Crystal	System	Theory	Mean length of its Si-Si bonds to the surface before the kick [angstrom]	Si-Cl bond length within the group before the kick [angstrom]	net Bader charge on the group before the kick [e]
initially bare Si(100), with buckled dimers (p(2×2)), then modified (added HCl: 1.7 per nm²)	recoil ejection of SiCl from the surface, kick along the outward normal to the group SiCl as a whole, which has 3 Si-Si bonds to the surface and whose Si lies 1.94 Å below the highest atom, 1.18 nm² cell at 0 K	r2SCAN meta-GGA	2.38	2.07	-0.08